Calculated properties

RPBE run on Hf4ZrC5 (310) (#87) (remark: on (310), C next to Hf, H to C and Hf) finished: barrier to splitting gaseous CH4 in RPBE = 1.444 eV, transition-state energy for splitting CH4 in RPBE = 1.44 eV